La2Rh4AgAs3 (P-4m2), neutral Rh vacancy (site 2 of 3), 30-atom cell
functional: r2SCAN+SOC
density of states within about 0.4 eV of the Fermi energy: 0.537 states/eV per atom

intermetallic MnFe₂Ni₂ (P4/mmm)
functional: r2SCAN meta-GGA
density of states within about 0.4 eV of the Fermi energy: 0.622 states/eV per atom
spin polarization around the Fermi energy: -51.50 %
maximum local spin moment: 3.681 μ_B

LaPdNi₃B (lanthanum palladium nickel boride) (P6/mmm), neutral La vacancy (18-fold site), supercell size: 36 atoms
functional: HSE06 hybrid DFT
density of states within about 0.4 eV of the Fermi energy: 0.233 states/eV per atom

TaW₃Se₅Te₃ (Pm), neutral Ta on the W site (next to 3 Se and 3 Te), supercell size: 24 atoms
functional: r2SCAN meta-GGA
density of states within about 0.4 eV of the Fermi energy: 0.345 states/eV per atom

intermetallic HfBi₂ (P4/nmm)
functional: HSE12s+SOC
remark: doubtful
density of states within about 0.4 eV of the Fermi energy: 0.319 states/eV per atom

Ag₂TeSe₄ (Pbam)
functional: DFT (PBEsol)
density of states within about 0.4 eV of the Fermi energy: 0.416 states/eV per atom

intermetallic Zn₃Ga₅ (R-3m)
functional: r2SCAN+D3(BJ)
remark: doubtful
density of states within about 0.4 eV of the Fermi energy: 0.310 states/eV per atom

D03 Fe₃Al
functional: revTPSS
density of states within about 0.4 eV of the Fermi energy: 0.938 states/eV per atom
spin polarization around the Fermi energy: -45.13 %
maximum local spin moment: 2.375 μ_B
observed: ordered moment 1.46 μB (D03, for Fe, Fe1 site)

ScZr4N4 (I4/m), P substituting for N, 1 in 16
functional: r2SCAN meta-GGA
density of states within about 0.4 eV of the Fermi energy: 0.359 states/eV per atom

NbSi4C5 (I-4m2), neutral Si vacancy (site 2 of 2), 50-atom cell
functional: HSE06 hybrid DFT
density of states within about 0.4 eV of the Fermi energy: 0.173 states/eV per atom

Cd₃SnTe₄ (cadmium tin telluride) (Pm-3m)
functional: LAK
density of states within about 0.4 eV of the Fermi energy: 0.180 states/eV per atom
mixing enthalpy with respect to Fm-3m SnTe and Fm-3m CdTe: -8.407 meV/atom

intermetallic ZrTaIr₂ (P4/mmm)
functional: HSEsol
density of states within about 0.4 eV of the Fermi energy: 0.517 states/eV per atom